Calculated properties

According to harmonic transition-state theory on optB88-vdW//rev-vdW-DF2, Al(N(CH₃)₂)2(ad) + IrCl(CO)₃(ad) → Al(N(CH₃)₂)2Cl(ad) + Ir(CO)₃(ad) on IrAl(110) (Al/Ir-terminated) (remark: the same calculation in rev-vdW-DF2 missed its lab check on barriers; a lower path, on which other bonds change too, may exist; only an estimate, as no saddle converged) has a lg(k_f/s⁻¹) at 200 °C, site-normalised, unit coverages of 9.8, a lg(k_f/s⁻¹) at 300 °C, site-normalised, unit coverages of 10.5, a lg(k_f/s⁻¹) at 400 °C, site-normalised, unit coverages of 11.0 and a log10 of the reverse rate coefficient in s⁻¹ per surface site at 300 °C, for unit coverages of the reacting species of 1.6.
At the harmonic transition-state theory on rev-vdW-DF2 level, AlH(CH₃)₂Cl(ads) → AlH(CH₃)₂(ads) + Cl(ads) on Al-terminated Al₃Ti(110) (remark: this method missed its lab check on barriers) shows a log10 k_fwd (s⁻¹) at 200 °C of 10.6, a log10 k_fwd (s⁻¹) at 300 °C of 10.9, a log10 k_fwd (s⁻¹) at 400 °C of 11.2 and a log10 of the reverse rate coefficient in s⁻¹ per surface site at 300 °C, for unit coverages of the reacting species of 11.6.
According to harmonic transition-state theory on r2SCAN+rVV10//rev-vdW-DF2, the reaction SiClF* → SiCl* + F* on Si-terminated C54-TiSi2(111) (remark: the same calculation in rev-vdW-DF2 missed its lab check on barriers) has a log10 k_fwd (s⁻¹) at 200 °C of 2.5, a log10 k_fwd (s⁻¹) at 300 °C of 4.3, a log10 k_fwd (s⁻¹) at 400 °C of 5.6 and a log10 of the reverse rate coefficient in s⁻¹ per surface site at 300 °C, for unit coverages of the reacting species of 8.0.
According to harmonic transition-state theory on r2SCAN+rVV10//rev-vdW-DF2, the conversion of adsorbed MoO(OH)I₂ and adsorbed hydrogen into adsorbed MoOI₂ and adsorbed H₂O on Mo(110) (remark: the same calculation in rev-vdW-DF2 missed its lab check on barriers; only an estimate, as no saddle converged; further bonds break past the saddle) has a lg(k_f/s⁻¹) at 200 °C, site-normalised, unit coverages of -3.8, a lg(k_f/s⁻¹) at 300 °C, site-normalised, unit coverages of -0.8, a lg(k_f/s⁻¹) at 400 °C, site-normalised, unit coverages of 1.3 and a log10 of the reverse rate coefficient in s⁻¹ per surface site at 300 °C, for unit coverages of the reacting species of 10.2.
According to harmonic transition-state theory on optB88-vdW//rev-vdW-DF2, the reaction cyclo[C(CH3)CH2CH2CHCH]* → MeCpH* + H* on Si-terminated PtSi(011) (axes b < a < c) (MeCpH: 1-methylcyclopentadiene) (remark: the same calculation in rev-vdW-DF2 missed its lab check on barriers) has a log10 k_fwd (s⁻¹) at 200 °C of 5.4, a log10 k_fwd (s⁻¹) at 300 °C of 6.9, a log10 k_fwd (s⁻¹) at 400 °C of 8.0 and a log10 of the reverse rate coefficient in s⁻¹ per surface site at 300 °C, for unit coverages of the reacting species of 2.0.
At the harmonic transition-state theory on RPBE//rev-vdW-DF2 level, the dissociation of adsorbed RuH₂(PF₃)₄ into adsorbed RuH₂(PF₃)₃ and PF₃ on the Al-terminated RuAl(100) surface (remark: only an estimate, as no saddle converged; the reactant is unbound in this method, so this means little) shows a log10 k_fwd (s⁻¹) at 200 °C of 10.7, a log10 k_fwd (s⁻¹) at 300 °C of 11.2 and a log10 k_fwd (s⁻¹) at 400 °C of 11.6.
According to harmonic transition-state theory on r2SCAN+rVV10//rev-vdW-DF2, PF₂(ads) → PF(ads) + F(ads) on Si-terminated Mo₃Si(110) (remark: the same calculation in rev-vdW-DF2 missed its lab check on barriers) has a log10 k_fwd (s⁻¹) at 200 °C of 8.9, a log10 k_fwd (s⁻¹) at 300 °C of 9.5, a log10 k_fwd (s⁻¹) at 400 °C of 10.0 and a log10 of the reverse rate coefficient in s⁻¹ per surface site at 300 °C, for unit coverages of the reacting species of 3.9.
According to harmonic transition-state theory on r2SCAN+rVV10//rev-vdW-DF2, the reaction Zr(Cp)* → Zr(cyclo[CCHCHCHCH])* + H* on Si-terminated ZrSi2(021) (axes c < a < b) (remark: the same calculation in rev-vdW-DF2 missed its lab check on barriers) has a log10 k_fwd (s⁻¹) at 200 °C of -6.6, a log10 k_fwd (s⁻¹) at 300 °C of -3.3, a log10 k_fwd (s⁻¹) at 400 °C of -1.0 and a log10 of the reverse rate coefficient in s⁻¹ per surface site at 300 °C, for unit coverages of the reacting species of -0.7.
At the harmonic transition-state theory on RPBE//rev-vdW-DF2 level, C2* → 2 C* on the Si-terminated TaSi₂(10-12) surface (remark: the saddle has no imaginary mode on a rigid slab) shows a log10 k_fwd (s⁻¹) at 200 °C of -0.8, a log10 k_fwd (s⁻¹) at 300 °C of 1.7 and a log10 k_fwd (s⁻¹) at 400 °C of 3.4.
According to harmonic transition-state theory on r2SCAN+rVV10//rev-vdW-DF2, the surface reaction CNH₂(ads) → NH₂(ads) + C(ads) on Ru/Si-terminated, CsCl-structured RuSi(110) (remark: the same calculation in rev-vdW-DF2 missed its lab check on barriers; the surface itself rearranges) has a log10 k_fwd (s⁻¹) at 200 °C of -1.7, a log10 k_fwd (s⁻¹) at 300 °C of 0.9 and a log10 k_fwd (s⁻¹) at 400 °C of 2.8.
At the harmonic transition-state theory on r2SCAN+rVV10//rev-vdW-DF2 level, the reaction NH2* → NH* + H* on Pt(111) (remark: the same calculation in rev-vdW-DF2 missed its lab check on barriers) shows a log10 k_fwd (s⁻¹) at 200 °C of 3.1, a log10 k_fwd (s⁻¹) at 300 °C of 4.9, a log10 k_fwd (s⁻¹) at 400 °C of 6.1 and a log10 of the reverse rate coefficient in s⁻¹ per surface site at 300 °C, for unit coverages of the reacting species of 1.4.
According to harmonic transition-state theory on RPBE//rev-vdW-DF2, the reaction Rh(EtCp)(cod)* → Rh(EtCp)* + cod* on Rh(111) (cod: 1,5-cyclooctadiene) (remark: DFT didn't follow the whole path; the reactant is unbound in this method, so this means little) has a log10 k_fwd (s⁻¹) at 200 °C of -5.3, a log10 k_fwd (s⁻¹) at 300 °C of -2.0 and a log10 k_fwd (s⁻¹) at 400 °C of 0.3.